Simulation summary

| compound | case | functional | remark | binding energy (positive if they attract) (Mg_Hf(+1) + Sc_Hf(0) → Mg_Hf–Sc_Hf(+1)) [eV] |
|---|---|---|---|---|
| monoclinic HfO$_{2}$ | Sc$_{\mathrm{Hf}}$–Mg$_{\mathrm{Hf}}$ | HSE06 | the host may rearrange around Mg_Hf–Sc_Hf(+1); the host may rearrange around Mg_Hf(+1) | 0.57 |